Within HSE06 on r²SCAN geometries, a Zn atom (neighbours O at 1.97, 2.01, 2.02 and 2.24 Å; nearest metal Ga at 2.97 Å; 2.05 Å from the defect) at an O vacancy holding one H (charge 0; as H on metal; the missing O was bonded to 1 In, 2 Ga and 1 Zn; nearest metals Ga at 1.9 Å, Zn at 2.1 Å, Ga at 2.5 Å, In at 2.7 Å and Ga at 3.3 Å) in amorphous In-Ga-Zn oxide (In:Ga:Zn = 2:3:1) (remark: not checked against measurements; a learned potential made the glass; it may ionize in a larger cell; the isotropic part lacks core polarization; this form is never the stable one in HSE06) is found to have a ⁶⁷Zn isotropic hyperfine parameter A_iso of 163 MHz, a principal value of A(⁶⁷Zn) with the smallest magnitude of 157 MHz, a principal ⁶⁷Zn HFCC (middle in magnitude) of 159 MHz and a ⁶⁷Zn hyperfine coupling A_zz (largest-magnitude principal value) of 173 MHz.

A Si_{i} center in zincblende ZnS in F-43m, no. 216 (μ_i = μ_i(pure element) for every species) was studied in rev-vdW-DF2 with HSE06 band edges (remark: a lower state may be missing; the guest may have taken a host atom's site; not checked against measurements), where its formation energy for E_F in the middle of the band gap equals 4.28 eV and its stable charge state q at midgap E_F equals 2 e.

wurtzite GaN with Mg on 16.7% of the cation sites and Ti on 16.7% of the cation sites ((0001) film at +2% biaxial strain, one quasi-random Ga32Mg8Ti8N48 cell) was studied in r²SCAN+rVV10 (remark: not checked against measurements), where its piezoelectrically stiffened longitudinal sound velocity along the c axis equals 7.30 km s⁻¹.

Within PBEsol on HSE06 geometries, the C_{Al}-Ge_{Al} associate in sapphire (Al2O3) (charge -1, spin 1/2, about C3 symmetry, nucleus: Al with 6 O at 1.89 to 1.94 Å, 2.95 Å from the atom with the most spin) (remark: this charge is never the stable one) is found to have a ²⁷Al quadrupolar coupling constant of 0.78 MHz and a Voronoi spin population of the atom of 0.013 electrons.

Within r²SCAN+rVV10 with HSE06 band edges + a hydrogenic model with r²SCAN's band mass, a Li_{In} center in InSb-I (remark: an unsure finite-size correction; spin-orbit coupling matters here, and is left out; this method missed its lab check) is found to have a transition level ε(0/-) measured from the VBM of 0.02 eV, a transition level ε(0/-) measured down from the CBM of 0.34 eV, a transition level ε(-/2-) measured from the VBM of 0.07 eV and a transition level ε(-/2-) measured down from the CBM of 0.29 eV.

Within DD-PBE0 on HSE06 geometries, a Rh_{Zn} center in wurtzite ZnO (charge +2, spin 1/2, about Cs symmetry, nucleus: O with 1 Rh at 1.93 Å and 3 Zn at 2.00 to 2.09 Å, 1.93 Å from the atom with the most spin, mean of 2 alike) is found to have an isotropic hyperfine interaction with the oxygen-17 nucleus of -34.3 MHz, an A_dip(¹⁷O) (A∥ = A_iso + 2A_dip) of -23.0 MHz, a ¹⁷O quadrupolar coupling constant C_Q of 5.08 MHz and a Voronoi spin population of the atom of 0.129 electrons.

Within r²SCAN on r²SCAN+rVV10 geometries, an I atom (in I2Ti; bonded to Ti, and to Ni of the surface; one of 2 alike) of reacted TiI4 (split into I2Ti (on Ni and Si), I (on Si) and I (on Ni)) on pristine NiSi(010) in the Pnma setting with b as the smallest lattice parameter (θ = 0.89 nm⁻²) (remark: the thin slab distorts; the surface is metastable, as it has a lower form; other products may be lower) is found to have a ground-state QTAIM charge of I of -0.43 e, a Bader charge of I with the core hole (hole charge included) of 0.02 e, a screening electrons gained by the adsorbate with the core hole (Bader count, which overstates charge transfer) of 0.71 and a range (max − min) of I 3d5/2 shifts over like atoms in the initial-state approximation of 0.10 eV.

Within DFT (r2SCAN), an O atom (bonded to 3 Ga; 2.34 Å from the defect) at an O vacancy with one H 3.2 Å away (charge -1; as H on metal; the missing O was bonded to 1 In and 2 Ga; the metals nearest to the vacant site are In at 1.7 Å, Ga at 1.7 Å, Ga at 2.2 Å, Ga at 2.6 Å and Ga at 3.5 Å) in amorphous In-Ga oxide (In:Ga = 1:1) (remark: such values missed their lab check; a learned potential made the glass; metals trap two of the electrons, and in HSE06 such forms are almost never as stable as charge +1; includes a lasting rearrangement of the glass) is found to have a ¹⁷O quadrupolar coupling constant C_Q of 5.92 MHz and a η_Q of 0.17.